First-principles data

At the PBEsol level, 2H-SiC in P63mc (started as wurtzite) shows an energy difference ΔE with respect to the P3m1 phase of 2.99 meV atom⁻¹.